Computed values

Task: estimate the r²SCAN+rVV10 with HSE06 band edges result for the Hᵢ defect in NaCl-type calcium selenide (optimal growth conditions for forming the defect).
Answer: formation energy with Fermi level at valence band top (charge +1) 0.77 eV, formation energy with Fermi level at valence band top (charge 0) 2.68 eV and formation energy with Fermi level at valence band top (charge -1) 4.08 eV

Q: What does r²SCAN with HSE06 band edges give for Pr on La's site in BaLa2In2O7 in P42/mnm (in the growth that favours it most)?
A: The formation energy with Fermi level at valence band top (charge 0) is -0.03 eV.